monoclinic NaVO<sub>2</sub>F<sub>2</sub> (P2<sub>1</sub>) by DFT (r2SCAN) -> net magnetic moment μ 0.00 μB/atom
SiPN (Pnma) by HSEsol -> net magnetic moment μ 0.00 μB/atom
tetragonal TiNb<sub>4</sub>Al<sub>2</sub>Si (I4/mcm) by DFT (PBE) -> net magnetic moment μ 0.00 μB/atom
Zr3P (Pnma) by DFT (PBEsol) -> net magnetic moment μ 0.00 μB/atom